{"compound": "rhombohedral cadmium sulfide", "space_group": "R3m", "method": "HSE06", "electron effective mass [m_e]": 0.17, "experimental value": "CdS (P63mc): electron mass = 0.2 m_e (300 K)"}
{"compound": "monoclinic Sn2TeSe6", "space_group": "C2/m", "method": "r2SCAN+rVV10", "electron effective mass [m_e]": 0.34}
{"compound": "tetragonal carbon disulfide", "space_group": "P4_2/mnm", "method": "HSE06+D3", "electron effective mass [m_e]": 1.53}
{"compound": "trigonal Al2TeO6", "space_group": "P-31m", "system": "(11-20) biaxial strain, ε∥ = +3%, ε⊥ = 0", "method": "r2SCAN", "electron effective mass [m_e]": 0.30}
{"compound": "Ba2ZnSO6", "space_group": "R-3m", "method": "PBEsol", "electron effective mass [m_e]": 0.35}
{"compound": "rhombohedral ordered Mg0.875Zn0.125O", "space_group": "R-3m", "method": "PBEsol", "electron effective mass [m_e]": 0.45}
{"compound": "tetragonal Cs2CuAuI6 (cesium copper gold iodide)", "space_group": "I4/mmm", "method": "r2SCAN", "remark": "doubtful: two programs disagree under PBEsol", "electron effective mass [m_e]": 0.45}
{"compound": "K2TeBr4I2", "space_group": "C2/m", "system": "-3% biaxial strain in the (010) plane", "method": "PBEsol", "remark": "doubtful", "electron effective mass [m_e]": 0.45}
{"compound": "monoclinic C7H8Se", "space_group": "P2_1", "method": "HSE06+D3", "remark": "doubtful", "electron effective mass [m_e]": 1.54}
{"compound": "Al2PAs", "space_group": "Pmn21", "system": "+1.2% uniaxial strain along [010]", "method": "vdW-DF-cx", "electron effective mass [m_e]": 0.31}
{"compound": "Cs2ScI5", "space_group": "P4/mmm", "system": "+1.5% uniaxial strain along [001], other dimensions held", "method": "HSE06", "remark": "doubtful", "electron effective mass [m_e]": 2.47}
{"compound": "GaAlP2", "space_group": "Cm", "method": "LAK", "remark": "doubtful", "electron effective mass [m_e]": 0.35}